Crystal & System & Method & Remark & Result \\
\hline
overlayer of NH$_{3}$ on Al-terminated RuAl(100) & 1.07 nm² cell & harmonic free energies on r2SCAN+rVV10//rev-vdW-DF2 & not checked against measurements; rough, and ignores reactions & equilibrium coverage at 200 °C and 10 Pa NH$_{3}$ 0.0 per nm²; equilibrium coverage at 300 °C and 10 Pa NH$_{3}$ 0.0 per nm²; equilibrium coverage at 400 °C and 10 Pa NH$_{3}$ 0.0 per nm² \\
atomic F adlayer on Hf/N-terminated HfN(100) & 1.03 nm² cell & harmonic free energies on optB88-vdW//rev-vdW-DF2 & not checked against measurements; rough, and ignores reactions; a lower bound, as no denser layer was counted & equilibrium coverage at 200 °C and 10 Pa F$_{2}$ 19.5 per nm²; equilibrium coverage at 300 °C and 10 Pa F$_{2}$ 19.5 per nm²; equilibrium coverage at 400 °C and 10 Pa F$_{2}$ 19.5 per nm² \\
an adlayer of atomic Cl on Si-terminated ZrSi2(021) (axes c < a < b) & 0.92 nm² cell & harmonic free energies on optB88-vdW//rev-vdW-DF2 & not checked against measurements; rough, and ignores reactions; a lower bound, as no denser layer was counted & equilibrium coverage at 200 °C and 10 Pa Cl$_{2}$ 10.9 per nm²; equilibrium coverage at 300 °C and 10 Pa Cl$_{2}$ 10.9 per nm²; equilibrium coverage at 400 °C and 10 Pa Cl$_{2}$ 10.9 per nm² \\
layer of O adatoms on the Si-terminated HfSi(210) surface (b < c < a setting) & 1.07 nm² cell & harmonic free energies on rev-vdW-DF2 & not checked against measurements; rough, and ignores reactions; a lower bound, as no denser layer was counted & equilibrium coverage at 200 °C and 10 Pa O$_{2}$ 15.0 per nm²; equilibrium coverage at 300 °C and 10 Pa O$_{2}$ 15.0 per nm²; equilibrium coverage at 400 °C and 10 Pa O$_{2}$ 15.0 per nm² \\
NH$_{3}$* adlayer on hexagonal MoSi$_{2}$(10$\bar{1}$1) (Si termination) & 1.07 nm² cell & harmonic free energies on rev-vdW-DF2 & not checked against measurements; rough, and ignores reactions & equilibrium coverage at 200 °C and 10 Pa NH$_{3}$ 0.0 per nm²; equilibrium coverage at 300 °C and 10 Pa NH$_{3}$ 0.0 per nm²; equilibrium coverage at 400 °C and 10 Pa NH$_{3}$ 0.0 per nm² \\
NH$_{3}$ adlayer on the Ni-terminated δ-Ni$_{2}$Si(100) surface (lattice parameters b < a < c) & 1.05 nm² cell & harmonic free energies on rev-vdW-DF2 & not checked against measurements; rough, and ignores reactions & equilibrium coverage at 200 °C and 10 Pa NH$_{3}$ 1.0 per nm²; equilibrium coverage at 300 °C and 10 Pa NH$_{3}$ 0.0 per nm²; equilibrium coverage at 400 °C and 10 Pa NH$_{3}$ 0.0 per nm² \\
overlayer of atomic iodine on the Sc/Si-terminated (010) surface of ScSi (lattice parameters c < a < b) & 1.16 nm² cell & harmonic free energies on RPBE//rev-vdW-DF2 & not checked against measurements; rough, and ignores reactions & equilibrium coverage at 200 °C and 10 Pa I2 6.0 per nm²; equilibrium coverage at 300 °C and 10 Pa I2 5.2 per nm²; equilibrium coverage at 400 °C and 10 Pa I2 5.2 per nm² \\
F/C54-TiSi$_{2}$(131) (atomic adlayer, Si/Ti-terminated surface, a < b < c) & 1.11 nm² cell & harmonic free energies on rev-vdW-DF2 & not checked against measurements; rough, and ignores reactions; a lower bound, as no denser layer was counted & equilibrium coverage at 200 °C and 10 Pa F$_{2}$ 18.1 per nm²; equilibrium coverage at 300 °C and 10 Pa F$_{2}$ 18.1 per nm²; equilibrium coverage at 400 °C and 10 Pa F$_{2}$ 18.1 per nm² \\